With MACE-MPA-0+D3(BJ) (machine-learned potential), we obtain for AgHgS (space group Ima2) a lowest zone-centre optic mode frequency (negative when imaginary) of -37.97 cm-1.
Calculations on Sn3Ge2 (space group Imm2) with DFT (PBEsol) yield a volume per atom of 29.7 Å³/atom.
Calculations on Cd₂GePbP₄ (space group #82) with DFT (r2SCAN) yield a theoretical energy gap of 0.45 eV.
With OFR2, we obtain for MnFe8Ni3 (space group Pmmm) (at 10 GPa) a theoretical energy gap of 0.00 eV.